{"compound": "NF₃(ads) on clean Rh(111)", "system": "coverage 1.01 per nm², reacted: split into N (on Rh) and 3 × F (on Rh), 3 F-N bonds opened", "method": "r2SCAN+rVV10", "remark": "this method missed its lab check; other products may be lower", "adsorption energy with surface reaction, referenced to the gas-phase molecule (exothermic negative) [eV]": -7.02}
{"compound": "InCl3 adsorbed on bare Ru(0001)", "system": "coverage 0.99 per nm², reacted: split into InCl (on Ru) and 2 × Cl (on Ru), 2 In-Cl bonds opened", "method": "rev-vdW-DF2", "remark": "the same calculation in r2SCAN+rVV10 missed its lab check; counts from the monomer, though the vapour can be largely dimers", "adsorption energy with surface reaction, referenced to the gas-phase molecule (exothermic negative) [eV]": -4.51}